DFT results

non-crystalline InGaZnO$_4$, O atom (neighbours Zn at 1.95 Å (which has 4 O), Zn at 1.98 Å (3 O), In at 2.08 Å (5 O), Zn at 2.23 Å (5 O); 2.74 Å from the defect) at an O vacancy holding one H (charge -1; as H on metal; the missing O was bonded to 2 In, 1 Ga and 1 Zn; nearest metals In at 1.6 Å, In at 2.0 Å, Zn at 2.2 Å, Ga at 3.3 Å and Ga at 3.4 Å)
functional: LAK on r2SCAN geometries
remark: such values missed their lab check; a learned potential made the glass; metals trap two of the electrons, and in HSE06 such forms are almost never as stable as charge +1
electric quadrupole coupling constant C_Q of the O-17 nucleus: 2.17 MHz
quadrupolar asymmetry parameter η$_Q$: 0.53